Simulation summary

- CH₃CH₂CH₂CH₂ adsorbed on the Co/Si termination of CoSi(100): RPBE//rev-vdW-DF2 (remark: the same calculation in rev-vdW-DF2 missed its lab check) formation energy relative to CH₄(g) and H₂(g) 3.12 eV
- Si(100)-(2×1) with one OH and one H coadsorbed on each dimer in a non-alternating arrangement along the row, C atom (in a molecule with no bond to the surface; bonded to H, O and 2 C) of intact adsorbed iPrOH, at a coverage of 0.85/nm²: r²SCAN on r²SCAN+rVV10 geometries net Bader charge of the carbon atom in the ground state 0.51 e, q_Bader(C) with the core hole (hole charge included) -0.60 e, gain in QTAIM electron population of the adsorbate due to the core hole (exaggerates the charge transfer) 0.08
- H₂S on α-cristobalite SiO₂(101) with 4.9 OCH₃/nm², 0.61 intact molecules per nm²: rev-vdW-DF2//r²SCAN+rVV10 (remark: not checked against measurements; distant slab atoms move, so it may depend on the cell's size) energy of adsorption, negative when adsorption is favorable -0.25 eV
- m-hafnium oxide, La at the Hf position, lowest formation energy configuration for each q: r²SCAN (remark: the supercell may bias an open shell's anisotropy; not checked against measurements) P_min (q = 0), lowest principal value of the elastic dipole tensor Pij (P > 0 for expansion) 13.0 eV, P2 (q = 0), elastic dipole tensor eigenvalue with P1 ≤ P2 ≤ P3 (positive for expansion) 17.9 eV, elastic dipole tensor, max. principal value (q = 0, > 0 for expansion) 25.8 eV
- polar Pca2₁ phase of HfO₂ doped with N on 3.12% of anion sites and compensated by vacancies on 1.56% of O sites, zero stress, Hf₃₂O₆₁N₂ supercell, single domain, axis 1 ∥ long axis, axis 3 ∥ P (fluorite reference): LDA (remark: not checked against measurements) C11 428 GPa, C22 414 GPa, C33 414 GPa, C23 144 GPa, C13 138 GPa, C12 173 GPa
- porous OSG (SiCOH) with CH3/Si = 2/3 (Si₂₇C₁₈O₄₅H₅₄ cell), one HCl molecule, lowest-energy site in one cell, centered 3.01 Å from the nearest atom of the pristine glass, shortest contact H–O 1.78 Å: r²SCAN+rVV10 (remark: not checked against measurements; the glass is a bond-switching model) solution energy (relative to the free gas, negative if bound) -0.44 eV, change in zero-point energy on dissolution 0.05 eV
- (CH₃)₃CNH₂ adsorbed on the (0001) face of ruthenium with an existing adlayer of 1.9 EtCp/nm², in-plane cell area 1.59 nm²: rev-vdW-DF2 (remark: this method missed its lab check on clean surfaces; the clean surface's cell may differ in width) coverage-induced change in adsorption energy from the clean surface (positive if weaker) 0.35 eV
- InGaZnO₄ (IGZO) (P2/m, monoclinic), zinc divacancy, Ga and Zn ordered in rows, charge -1, spin 1/2, about C1 symmetry, nucleus: In with 6 O at 2.07 to 2.30 Å, 3.9 Å from the atom with the most spin: HSE06 (remark: the isotropic part lacks core polarization) ¹¹⁵In HFC tensor principal value closest to zero -4.47 MHz, intermediate-magnitude principal value of the ¹¹⁵In hyperfine tensor -5.03 MHz, ¹¹⁵In hyperfine A-tensor eigenvalue with the largest absolute value -5.24 MHz
- a-InZnO (In:Zn = 1:1), In atom (bonded to 5 O; 3.13 Å from the defect) at an O vacancy (charge 0; the missing O was bonded to 2 In and 1 Zn; nearest metals In at 1.7 Å, Zn at 2.0 Å, In at 2.2 Å, In at 3.1 Å and Zn at 3.8 Å): r²SCAN (remark: not checked against measurements; a learned potential made the glass; with the core hole its sign may differ) initial-state In 1s core-level binding energy shift relative to the In average in the defect-free film -0.10 eV, initial-state In 1s core-level binding energy shift relative to the same atom in the defect-free structure 0.07 eV
- bixbyite In2O3 (Ia-3), Ru on In's site, in its lowest form at each charge: r²SCAN (remark: not checked against measurements) trace of the relaxation volume tensor for q = +2, EF at the VBM -3.9 Å^3, V_rel (q = +2, EF = CBM) 6.9 Å^3
- product complex for the gas-phase abstraction reaction TiF₄ + H → TiF₃ + HF, in the doublet electronic state: ωB97X-D3(BJ) scissile Ti–F bond distance 2.10 Å, Ti-F Mayer bond order (bond broken by the reaction) 0.37, d(H–F) for the bond formed by the reaction 1.03 Å, H-F Mayer bond order (bond formed by the reaction) 0.68
- Al(CH₂CHCH₂)(CH₃)₂* dissociation into Al(CH₃)₂* and CH₂CHCH₂* on the Al/Co-terminated CoAl(110) surface: harmonic transition-state theory on RPBE//rev-vdW-DF2 (remark: only an estimate, as no saddle converged) log10 of the reverse reaction rate per site in s⁻¹ at unit coverages and 300 °C 11.0, log10 of the reactive uptake coefficient per gas-surface collision at T = 300 °C 0.0